Computed values

NbSn3S8 (P-3m1); optPBE-vdW (remark: doubtful: the cell and its end members may not have kept one structure); ΔE_mix vs. P-3m1 SnS2 and P-3m1 NbS2 54.23 meV atom⁻¹